Simulation summary

Task: estimate the harmonic transition-state theory on r2SCAN+rVV10//rev-vdW-DF2 result for the conversion of adsorbed Rh(acac)(CO)$_{2}$ into Rh(CH$_{3}$C(O)CHC(CH$_{2}$)O)(CO)$_{2}$* and H* on Rh(211) pre-covered with 7.3 CO species nm⁻² (1.78 nm² cell, acac: acetylacetonate) (remark: the same calculation in rev-vdW-DF2 missed its lab check on clean surfaces' barriers; the barrier may be too high, as the path starts above the reactants' lowest state; the slab's lower magnetic state isn't used; may be too fast, as any rise to the separated fragments isn't counted).
Answer: log10 of the rate constant of the forward reaction in s⁻¹ at 200 °C 8.3, log10 of the rate constant of the forward reaction in s⁻¹ at 300 °C 9.0, log10 of the rate constant of the forward reaction in s⁻¹ at 400 °C 9.4 and log10 γ (reaction probability per gas-phase collision with the surface, no blocking by the layer, 300 °C) 0.0